DFT results

## α-cristobalite SiO2(101) surface with 4.9 single silanols/nm², etch step (*O)SnF3 + HF(g) + H2O(g) → *OH + H2O(g) + SnF4(g) (HF breaking the last Sn-O back bond, with H2O as the proton's relay; once the site has reacted with 2 HF; Sn in place of the reacting Si atom; the site also has a dative bond to *OH), periodic slab with a lateral area of 1.63 nm²
HSE06-D3(BJ)//r²SCAN+rVV10 results
remark: not checked against measurements
overall reaction energy at the best site identified (reactants and products both separated): 0.96 eV

## tetragonal (P42/nmc) HfO2 with Sc on 12.5% of the cation sites and compensating vacancies on 3.12% of the O sites, clamped to the polar phase's (001) plane at +2% biaxial strain, in its own lowest orientation, one quasi-random Hf28Sc4O62 cell
HSE06 on r²SCAN+rVV10 geometries results
remark: not checked against measurements; the tetragonal cell is distorted, and is tetragonal only on average
calculated electronic band gap (counting any defect levels): 5.73 eV

## CoSi2 (Fm-3m), CaF2-type, hydrostatic tension
DFT-r2SCAN results
lowest phonon frequency at 12% mean linear strain (small-supercell wavevectors, translational modes excluded, negative if imaginary): 1.19 THz

## isolated system of one neutral palladium atom and one neutral antimony atom, lowest-lying state found, classical elastic scattering, repulsive part of the interaction, vs. relative kinetic energy
scalar-relativistic MP2 results
remark: not checked against measurements
transport cross-section σ_tr at E = 100 eV: 5.31 Å²
transport cross-section σ_tr at E = 300 eV: 3.51 Å²

## NaAuIn2 (Cmcm), axes a < c < b
DFT-r2SCAN results
lattice constant a: 4.504 Å
lattice constant b: 10.383 Å
lattice parameter c: 7.923 Å

## amorphous InGaZnO_x (In/Ga/Zn molar ratio 2/1/2), Zn atom (bonded to 4 O; 3.19 Å from the defect) at an O vacancy (charge +2; the missing O was bonded to 1 Ga and 3 Zn; nearest metals Ga at 2.1 Å, Zn at 2.2 Å, Zn at 2.3 Å, Zn at 2.7 Å and Zn at 3.2 Å)
HSE06 on r²SCAN geometries results
remark: such values missed their lab check; a learned potential made the glass; includes a lasting rearrangement of the glass
⁶⁷Zn quadrupole coupling C_Q (eQV_zz/h): 25.1 MHz

## 4H-SiC (P63mc), Ge on C's site, 4H polytype, hexagonal (h) C site, charge +2, 2 unpaired electrons, no free-carrier scattering, 1e20 defects/cm³, averaged over directions
HSE06 (partly with r²SCAN force constants) + T-matrix and Boltzmann transport results
remark: the same calculation in r2SCAN missed its lab check on dopants that give free carriers; the defect's scattering is probably a little low; leaves out scattering by the defect's spin or reorientation; rough, as its electronic state depends on the k-points; the force constants are rough
lattice thermal conductivity κ_L at 200 K: 88.8 W/(m·K)
lattice thermal conductivity κ_L at 400 K: 67.3 W/(m·K)
lattice thermal conductivity κ_L at 600 K: 54.8 W/(m·K)

## O(2×2)/Ru(0001) surface with hcp-site O at 1/4 ML coverage, surface Ru atom (bonded to O and 9 Ru, and to C and S of the adsorbate; 1.1 Å below the adsorbate-free surface's top heavy atom) beside intact adsorbed COS, areal coverage of 0.99 per square nanometer
r²SCAN+rVV10 results
remark: partly dissociated, with a bond stretched by over 18%; at best metastable, as a reacted form is lower
bond distance R(Ru–O): 2.06 Å
minimum Ru–Ru bond length: 2.60 Å
d_max(Ru–Ru): 2.85 Å
distance from surface Ru to the bonded C atom of the adsorbate: 2.18 Å
distance from surface Ru to the bonded S atom of the adsorbate: 2.36 Å